Computed values

We ran DFT (r2SCAN) on H-substituted O site in an a-HfO2 layer stack contacted by TiN(001) electrodes (amorphous HfO2 region, 8.3 Å away from the last atomic plane of the electrode at interface 1, bonded to 3×Hf, 8.6×10¹³ cm⁻²) (remark: one site in one model) and found that its q at EF of the electrode is 1 e, its defect-induced gain in Bader electrons of the electrode is 0.43, its Q_Bader(H) is -0.58 e and its nearest-neighbour distance of the H atom (H–Hf) is 1.990 Å.
When La replacing Hf in a stack of amorphous HfO2 and amorphous SiO2 between TiN(001) electrodes, O excess 1.7 nm⁻² (8.7 Å from the electrode's outer plane at interface 1 (with the amorphous HfO2) and 3.5 Å from the boundary between the oxides, in the amorphous HfO2, at a site bonded to 7 O, 8.6×10¹³ per cm²) is calculated with LAK (remark: one site in one model), the q at EF of the electrode is -1 e, the defect-induced gain in Bader electrons of the electrode is -0.43 and the Q_Bader(La) is 2.14 e.